First-principles data

Compound	Space group	Case	Theory	Remark	Result
zinc blende cadmium sulfide	-	-1.5% isotropic strain within the (001) plane	PET-OMat-S (machine-learned potential)	-	energy relative to the unstrained cell 1.953 meV/atom; mean in-plane stress, positive in tension -0.786 GPa
cubic barium zirconate	-	ε_biax = +1.5% in the (001) plane, all other strains zero	rigid-ion Morse (force field)	-	energy relative to the unstrained cell 8.929 meV/atom; mean in-plane stress, positive in tension 6.162 GPa
Al3Co	P4/mmm, tetragonal	+2.4% isotropic strain within the (001) plane	r2SCAN+rVV10	doubtful	energy relative to the unstrained cell 11.07 meV/atom
TiZrMn2O6	R3, rhombohedral	-1.5% isotropic strain within the (0001) plane	LAK	doubtful: it includes the strain energy of another functional's geometry	energy relative to the unstrained cell 27.29 meV/atom
SiO2	P6222	+1.5% uniaxial strain along [1-100]	r2SCAN+D3(BJ)	-	energy relative to the unstrained cell 1.149 meV/atom; uniaxial stress, positive in tension 2.027 GPa
ordered Hf0.2Ti0.8N	I4/m, tetragonal	uniaxial strain ε = -0.8% along [100]	GFN1-xTB (tight binding)	-	energy relative to the unstrained cell 0.491 meV/atom; uniaxial stress, positive in tension -2.399 GPa
ordered W0.25Mo0.75	P2/m, monoclinic	+4.5% [100] uniaxial strain, lateral dimensions fixed	EAM (force field)	-	energy relative to the unstrained cell 40.69 meV/atom; uniaxial stress, positive in tension 17.60 GPa
zinc-blende ZnS	F-43m	+2% uniaxial strain along [111], other dimensions held	PET-MAD-S 1.6 (machine-learned potential)	-	energy relative to the unstrained cell 3.283 meV/atom; uniaxial stress, positive in tension 2.663 GPa
InSc2N3	Immm, orthorhombic	uniaxial strain ε = -3% along [010]	LAK	doubtful: it includes the strain energy of another functional's geometry	energy relative to the unstrained cell 12.23 meV/atom
ZnHgCd2S4	P3m1, trigonal	+1.6% isotropic strain within the (0001) plane	Stillinger-Weber (force field)	-	energy relative to the unstrained cell 5.122 meV/atom; mean in-plane stress, positive in tension 2.148 GPa
Zn3As2 (zinc arsenide)	Ia-3, cubic	+1% isotropic strain within the (001) plane	PBE	-	energy relative to the unstrained cell 0.884 meV/atom; mean in-plane stress, positive in tension 0.702 GPa
W3S5Te	-	freestanding sheet, under an in-plane biaxial strain of -0.75%	PET-OMat-S (machine-learned potential)	-	energy relative to the unstrained cell 1.626 meV/atom; mean in-plane stress, positive in tension -1.158 N/m
Fe2CoNi	P4/mmm	-1% biaxial strain in the (001) plane	PET-OMat-S (machine-learned potential)	-	energy relative to the unstrained cell 1.316 meV/atom; mean in-plane stress, positive in tension -1.732 GPa
CuNi4Co3	P4mm, tetragonal	uniaxial strain ε = -2% along [100]	EAM (force field)	-	energy relative to the unstrained cell 3.152 meV/atom; uniaxial stress, positive in tension -4.703 GPa
ordered Sn0.5Ge0.25Si0.25	R3m, rhombohedral	uniaxial strain ε = -2% along [0001]	PET-OMAD-S (machine-learned potential)	-	energy relative to the unstrained cell 2.416 meV/atom; uniaxial stress, positive in tension -1.437 GPa
NiRuSi2	P21, monoclinic	uniaxial strain ε = -2% along [010]	PBEsol	-	energy relative to the unstrained cell 3.748 meV/atom; uniaxial stress, positive in tension -5.070 GPa